DFT results

InF3(01-12), ligand transfer F* + AlCl(CH3)2 → Cl* + AlF(CH3)2, which hands Cl to a top In atom (originally bonded to 6 F; already with 1 Cl in place of as many F), 1.17 nm² cell; r²SCAN+rVV10 (remark: other bonds change too); d(Cl–In) of the new bond in the product 2.46 Å